monoclinic HfO2 in P21/c, Sr on Hf's site next to interstitial Li, charge -1, atom: O with 1 Li at 1.92 Å, 3 Hf at 2.15 to 2.24 Å and 1 Sr at 2.51 Å, 1.9 Å from the defect; r2SCAN; net Bader charge on O in the ground state -1.39 e; change in O Bader charge relative to the perfect crystal -0.04 e